SOGGA predicts that Ba3O8Sr [Immm] (remark: doubtful: it includes the strain energy of another functional's geometry) has a mixing energy relative to BaO2 and SrO2 in the I4/mmm structure of 10.66 meV per atom. LDA gives an isolated sheet of F2NiS6 [C2/m] (1L nanosheet) (remark: not the ground state) a magnetic moment of 0.22 μB/atom. PET-OMAD-S (machine-learned potential) predicts that Ca substituting for Ba in Ba2AuSb [P4/mmm] (1 in 16) has a ΔE_sub of 0.09 eV. HSE06 predicts that S substituting for O (3-fold site) in SnSiO4 [Cmmm] (1 in 16) has a ΔE_sub of 4.20 eV. PBEsol predicts that the Ni2Pd2Zn3(10-11) surface [R-3m] (3.5 Å thin film) has a surface energy γ of 1.76 J/m2. PBEsol gives Nb substituting for Ti (next to 2 Al, 12 Co and 2 Ti) in Ti2TaCo8Al [Pmm2] (1 in 4) an electronic density of states near the Fermi level (within about 0.4 eV) of 1.366 states/eV per atom, a spin polarization P close to the Fermi level of -12.02 %, a total spin moment ms of the cell of 4.463 Bohr magnetons and a maximum site-projected spin moment of 0.345 Bohr magnetons. N12-SX predicts that the (010) surface of Mg2Nb2O7 [C2/m] (4.4 Å film) has a computed direct band gap of 5.455 eV. rVV10 predicts that an isolated sheet of S2SnZn [Cm] (3 layers thick) has an electron effective mass of 0.35 mₑ. PBEsol predicts that the (11-20) surface of KRhSe2 [R-3m] (5.8 Å film) has a surface energy γ of 0.71 J/m2. r2SCAN predicts that a Zn dopant on an Ag site (ZnAg) (site 2 of 2) in Ag2AlSbTe4 [I-4] (site fraction 1/10) has a lattice parameter a of 6.511 angstrom, a lattice parameter c of 12.54 angstrom, an average distance from the dopant site to its 4 nearest neighbors of 2.622 angstrom and a change in cell volume per atom of -2.357 %. r2SCAN gives the Cu2Li2S4Ti(001) surface [I-42m] (11.2 Å thin film) an E_vac − E_CBM of 2.02 eV. HSE06 predicts that a neutral Na monovacancy (VNa) in As2Cu2K3Na [Pm] (32-site supercell) has a computed widest band gap in the vicinity of the Fermi level of 1.653 eV and a computed E_gap (HOMO-LUMO) of 0.000 eV. r2SCAN+SOC gives neutral Zr on the Au site (ZrAu) (next to 5 Au, 1 Sc and 4 Zr) in Au6ScZr2 [C2/m] (27-site supercell) an electronic density of states near the Fermi level (within about 0.4 eV) of 0.519 states/eV per atom. r2SCAN+rVV10 gives the Br6Rb2Zr(111) surface [Fm-3m] (6.1 Å thin film) an E_vac − E_CBM of 3.42 eV. BEEF-vdW predicts that Cl6InTl [C2] has a mean atomic volume of 30.1 Å³ per atom. HSEsol predicts that a Ti dopant on a Mn site (TiMn) in IrMnZr [C2/m] (site fraction 1/12) has an electronic density of states near the Fermi level (within about 0.4 eV) of 0.610 states/eV per atom, a spin polarization P close to the Fermi level of -0.22 % and a maximum site-projected spin moment of 3.708 Bohr magnetons. r2SCAN+SOC gives the Mo2NbTa(010) surface [Cmm2] (11.4 Å thin film) (remark: doubtful: it includes the strain energy of another functional's geometry) a surface energy γ of 2.69 J/m2. r2SCAN gives the ClLuMoO4(010) surface [P-1] (11.9 Å thin film) an E_vac − E_VBM of 8.35 eV. MACE-MPA-0+D3(BJ) (machine-learned potential) gives a Sn dopant on a Bi site (SnBi) in BiNO5Sr [P1] (site fraction 1/4) a ΔE_sub of 0.08 eV. r2SCAN+SOC gives Sc substituting for La in Rb2LaOsO6 [Fm-3m] (1 in 4) a ΔE_sub of 1.04 eV. HSE06 predicts that a neutral Al monovacancy (VAl) (next to 6 Al, 6 Pt and 1 Rh) in Al4Pt3Rh [R3] (32-site supercell) has an electronic density of states near the Fermi level (within about 0.4 eV) of 0.359 states/eV per atom. r2SCAN gives an As dopant on a Se site (AsSe) (site 2 of 7) in Hf2SSe7Zr2 [P3m1] (site fraction 1/28) (remark: doubtful: it includes the strain energy of another functional's geometry) a ΔE_sub of 2.43 eV. r2SCAN gives the O4TiV(010) surface [P21/m] (7.3 Å thin film) a computed bandgap of 0.56 eV. HSE06 gives the AsAuC2Mn4(11-20) surface [P-6m2] (7.4 Å thin film) an E_vac − EF of 4.39 eV. LDA predicts that the Ba2Pt(11-20) surface [R-3m] (13.5 Å thin film) (remark: doubtful: it includes the strain energy of another functional's geometry) has a surface energy γ of 0.57 J/m2. r2SCAN gives the (100) surface of CdZnS2 [Pmn21] (7.9 Å film) an E_vac − E_CBM of 3.76 eV. PBEsol predicts that a (100)-oriented slab of Al3BaZn (roughly 13 Å in thickness, outermost Zn sites occupied by Mg) has an average nearest-neighbor distance of 2.805 angstrom, a thickness excluding van der Waals radii of 11.60 angstrom and a substituent–host NN distance in the slab of 2.766 angstrom. HSE06 predicts that La2Cu3Si [P63/mmc] has an electronic density of states near the Fermi level (within about 0.4 eV) of 0.338 states/eV per atom. PBEsol predicts that the CdHg2Se2Te(100) surface [Cmc21] (19.8 Å thin film) has a surface energy γ of 0.16 J/m2. PBEsol predicts that Mn3NSn [Cmcm] has an E_f of -0.15 eV per atom. BEEF-vdW gives Ni3TiZn2 [P-3m1] (remark: doubtful: it includes the strain energy of another functional's geometry) an E_f of -0.32 eV per atom. LDA gives As substituting for S (next to 3 Cd and 1 Zn) in Cd7ZnS2Se6 [Pm] (1 in 4) (remark: doubtful) a total spin moment ms of the cell of 0.335 Bohr magnetons and a maximum site-projected spin moment of 0.166 Bohr magnetons.